| Crystal | System | Theory | Difference in reflectivity between polarization directions at a wavelength of 555 nm [points] |
|---|---|---|---|
| anti-ThCr2Si2-type La$_2$BiO$_2$ | wavelength: 555, thickness: 200 | DFT (PBEsol) | 22 |